Calculations on the first transition state in the aqueous cleavage of the Si-O bond of SiH(SiH3)2-OH (a cluster model of silicon) by acid hydrolysis with H3O⁺ (3 further explicit waters, etchant at 1 mol/L, associative path; at this point: Si-O forms and H transfer) with ωB97M-V/SMD//B3LYP-D4 yield a Si-O Wiberg bond order (bond to the leaving group) of 0.52, an intrinsic atomic orbital charge on the central Si of 0.60 e, an intrinsic atomic orbital charge on the leaving O of -0.75 e and a Si-O Wiberg bond order (forming bond) of 0.18.

With DFT (r2SCAN), we obtain for Zn_i diffusion in Ti3SiC2 (titanium silicocarbide) (P63/mmc, No. 194) a Bader charge of Zn (in the lowest state) of -0.67 e, a magnetic moment of Zn (in the lowest state) of 0 μB, a relaxation volume (in the lowest state) of 11.6 Å³, a shortest Zn-Si distance (in the lowest state) of 2.30 Å and a shortest Zn-Ti distance (in the lowest state) of 2.71 Å.

With r2SCAN+rVV10, we obtain for the band of the skeletal bend at C bonded to three C, Pt and Ru (mixed with the rock of CH2 bonded to C and Ru; skeletal bend at CH bonded to two C and Pt; the 4th highest in wavenumber of 4 such; one mode per cell) at the reacting site after the step Pt(MeCp)Me3 → C9H15Pt* + H* (Pt(MeCp)Me3 dissociates at a C-H bond of the ring's methyl) on ruthenium(0001) carrying a quarter monolayer of oxygen in hcp hollows, (2×2) (cell area 1.0 nm²) (remark: such values missed their lab check in r2SCAN+rVV10; the product may have lower forms) a harmonic wavenumber of 358 cm-1 and a harmonic wavenumber with D in place of H of 313 cm-1.

With hybrid DFT (HSE06), we obtain for Y on Ge's site in rutile GeO2 (P42/mnm) (charge +1, spin 1, about C2v symmetry, nucleus: Ge with 6 O at 1.79 to 1.94 Å, 1.94 Å from the atom with the most spin, mean of 2 alike) (remark: the isotropic part lacks core polarization) a principal ⁷³Ge hyperfine value (smallest in size) of 3.54 MHz, a principal ⁷³Ge hyperfine value (middle in size) of 3.76 MHz and a principal ⁷³Ge hyperfine value (largest in size) of 4.00 MHz.

Calculations on the reaction F* + SiF3* → SiF4 (ligand's removal by a reducing agent's fragment; following SiF4 → SiF3* + F*; the grafted Si is bonded to one Co of the surface) on bare Co(0001) (0.84 nm² cell) with r2SCAN+rVV10 yield a zero-point correction to the activation barrier of 0.00 eV and a zero-point correction to the reaction energy (to the separated products) of 0.03 eV.

Calculations on a Ga atom (bonded to 4 O; 3.99 Å from the defect) at an O vacancy (charge +2; the missing O was bonded to 2 In, 1 Ga and 1 Zn; nearest metals Ga at 2.0 Å, In at 2.1 Å, Zn at 2.2 Å, In at 2.2 Å and In at 3.4 Å) in amorphous In-Ga-Zn oxide (In:Ga:Zn = 3:2:1) with DFT (r2SCAN) (remark: such values missed their lab check; a learned potential made the glass) yield a quadrupole coupling C_Q of ⁷¹Ga of 9.9 MHz and a field-gradient asymmetry η of 0.35.

With PW6B95-D3(BJ)//ωB97X-D3(BJ), we obtain for the reactant complex of the gas-phase protolysis Mo((CH3)3CN)2(N(CH3)2)2 + HCOOH → Mo((CH3)3CN)2(N(CH3)2)(HCOO) + HN(CH3)2 (singlet) (remark: not checked against measurements) an enthalpy at 298 K relative to the separated reactants of -39.5 kJ/mol.

Calculations on Au on Ga's site in Ga7AlAs8 (F-43m) (an ordered alloy, on the 4a site with 4 As neighbours at a mean 2.46 Å) with hybrid DFT (HSE06) (remark: may be too deep) yield a zero phonon line (hole capture at charge -2) of 0.89 eV, a relaxation energy (hole capture at charge -2) of 0.11 eV, a mean phonon energy (hole capture at charge -2) of 23 meV, a lower bound on the Huang Rhys factor (hole capture at charge -2) of 4.8, a classical barrier to nonradiative capture (hole capture at charge -2) of 1.36 eV and an emission peak if radiative (hole capture at charge -2) of 0.78 eV.

With DFT (PBEsol), we obtain for the band of the Si-O stretch of OH bonded to Si (mixed with the motion of the slab's own bonds; 5 modes per cell) at the reacting site after the step O-SiMe3* + Si2Cl6 → O-Si(SiCl3)Cl2* + SiMe3Cl (earlier: SiMe3(NMe2) binds at O-H and loses NMe2 as HNMe2; SiCl3 = trichlorosilyl) on hydroxylated (101) face of α-cristobalite SiO2 with 4.9 OH nm⁻² present as single silanols (cell area 1.6 nm²) (remark: not checked against measurements; the product may have lower forms; rough, from few k-points) an infrared intensity (per cell, summed over both in-plane directions) of 300 km/mol.

With r2SCAN+rVV10, we obtain for Pca21 ZrO2 with N replacing 3.12% of the anions and Cl replacing 3.12% of the anions (variable-cell relaxation to zero stress, Zr32O60N2Cl2 supercell) (remark: not checked against measurements) a mean optical permittivity of 5.22.

With r2SCAN on HSE06 geometries, we obtain for lithium substituting for gallium adjacent to interstitial hydrogen (Li_Ga–H_i) in β-gallia (C2/m, No. 12) (charge 0, spin 1/2, on the Ga site with 4 O at a mean 1.84 Å, about C1 symmetry, nucleus: Ga with 4 O at 1.82 to 1.89 Å, 1.89 Å from the atom with the most spin) a net spin on the atom (in its Voronoi cell) of -0.006 electrons.

With DFT (r2SCAN), we obtain for an O atom (bonded to 1 In, 1 Ga and 1 Zn; 2.80 Å from the defect) at an O vacancy (charge +2; the missing O was bonded to 1 In, 1 Ga and 1 Zn; nearest metals Zn at 2.7 Å, Zn at 2.7 Å, Ga at 2.8 Å, In at 3.1 Å and Ga at 3.6 Å) in a-InGaZnO (In:Ga:Zn = 2:1:2) (remark: not checked against measurements; a learned potential made the glass; includes a lasting rearrangement of the glass; without the cell's charged background, about 0.2 eV higher per unit of positive charge; with the core hole its sign may differ) an initial-state O 1s binding-energy shift (relative to its element's mean in the defect-free film) of 0.41 eV and an initial-state O 1s binding-energy shift (relative to the same atom without the defect) of 0.34 eV.